Calculated properties

SnVHf (#139)
functional: vdW-DF3-opt2
calculated band gap: 0.0 eV

Pb2AlLaMg (#156)
functional: PET-OMat-S (machine-learned potential)
bulk modulus: 44 GPa

La2CrMoO8 (C2)
functional: DFT-r2SCAN
remark: doubtful
volume: 14 Å³ per atom

PbBaSO6 (#149), on the lattice of RaPbSO6
functional: DFT (LDA)
remark: without LO-TO splitting
highest zone-center phonon frequency: 696 cm⁻¹

AuYSTe (#166)
functional: r2SCAN+D3(BJ)
calculated band gap: 1.3 eV

CdAg2GeS2Se2 (#42)
functional: DFT-HSE06
mean electron effective mass: 0.14 electron masses

MgCa3Te4 (#221)
functional: optB88-vdW
energy of mixing from CaTe and MgTe in the Fm-3m structure: 28.04 meV/atom

CoRuTiP2 (#119), on the lattice of ScRuCoP2
functional: DFT-r2SCAN
resistivity times mean free path, ρλ (along c): 9.136 10⁻¹⁶ Ω m²

face-centered cubic V
functional: RPA@r2SCAN
energy relative to the bcc structure: 180.6 meV/atom

Cr2Ba3S6 (#139)
functional: optPBE-vdW
volume: 25 Å³ per atom

La2AsBi (#166)
functional: optB88-vdW
lowest optical phonon at the zone centre (negative if imaginary): 90.83 cm⁻¹

HfTl2Cl2Br4 (#12)
functional: DD-r2SCANH
calculated band gap: 5.3 eV

VGaO4 (#13)
functional: DFT-PBEsol
static dielectric constant: 37

Cd5ZnMgTe7 (#8)
functional: DFT-PBEsol
bulk modulus: 41 GPa

ZnCdMg2O4 (#166), at 10 GPa
functional: DFT-HSE06
calculated smallest direct gap: 3.709 eV

Pt3RhCa2 (#166), +2.25% shear strain between [1-100] and [0001]
functional: DFT-HSE06
density of states within about 0.2 eV of the Fermi level: 0.313 states/eV per atom
energy relative to the unstrained cell: 1.843 meV/atom
shear stress: 1.422 GPa

Ta2W3C5 (#187)
functional: DFT-HSE06
remark: without LO-TO splitting
highest zone-center phonon frequency: 745 cm⁻¹

WNbS4 (#10)
functional: GFN1-xTB (tight binding)
density of states within about 0.4 eV of the Fermi level: 0.659 states/eV per atom
highest zone-centre vibration of the computed cell: 392.9 cm⁻¹

Y4GaAs5 (Imm2)
functional: DFT-PBEsol
remark: without LO-TO splitting
highest zone-center phonon frequency: 229 cm⁻¹

V2MoAl (P42/mmc)
functional: PBEsol+DMFT
calculated band gap: 0.0 eV

tetragonal PdO (#131), +2% uniaxial strain along [001]
functional: DFT (LDA)
energy relative to the unstrained cell: 2.867 meV/atom
uniaxial stress, positive in tension: 3.835 GPa

Cu4Zn2Si2Se5S3 (P1), +2.25% shear strain between [001] and [100]
functional: PBE0
calculated band gap: 2.8 eV

K3Cs3Br2ClI3 (#8)
functional: DFT-PBEsol
formation energy: -1.8 eV per atom

Ga2PBi (P3m1)
functional: DFT-r2SCAN
density of states within about 0.2 eV of the Fermi level: 0.113 states/eV per atom